Calculated properties

Q: What does rev-vdW-DF2 give for the dissociation step *CC(O)O → *CO2 + *C on the (100) facet of Ir?
A: The transition-state C–C bond length for the bond being broken is 2.05 angstrom, the transition-state imaginary-mode wavenumber with immobile slab atoms, sign dropped is 482 cm-1, the q_Bader(ads) at the TS is -0.74 e and the zero-point energy correction to the forward activation energy is -0.06 eV.